First-principles data

Q: What does r2SCAN meta-GGA give for a N-on-O substitution (NO) in zinc monoxide (defect charge +1, spin magnetic moment 2 μB) (remark: sensitive to a small gap between the defect's levels)?
A: The stretching force constant between N and Zn (the nearest Zn) is 7.0 eV/Å², the stretching force constant between N and Zn (the 2nd nearest Zn) is 5.1 eV/Å², the stretching force constant between N and Zn (the 3rd nearest Zn) is 4.1 eV/Å² and the stretching force constant between N and Zn (the 4th nearest Zn) is 3.0 eV/Å².